Computed values

Calculations on a surface Pd atom (bonded to 9 Pd, and to C and Ru of the adsorbate; 0.1 Å above the adsorbate-free surface's top heavy atom) beside intact adsorbed Ru(EtCp)2 on bare Pd(111) (coverage 0.95 per nm²) with r2SCAN ΔSCF on r2SCAN+rVV10 geometries (remark: its lab check passed, but had no case like this; partly dissociated, with a bond stretched by over 18%) yield a core-level Pd 3d5/2 binding energy (from the Fermi level, calibrated to one measured line) of 335.20 eV, a core-level Pd 3d5/2 binding-energy shift (relative to the substrate's own line) of 0.12 eV, an initial-state part of the Pd 3d5/2 shift (relative to the substrate's own line) of -0.10 eV and a final-state (screening) part of the Pd 3d5/2 shift (relative to the substrate's own line) of 0.22 eV.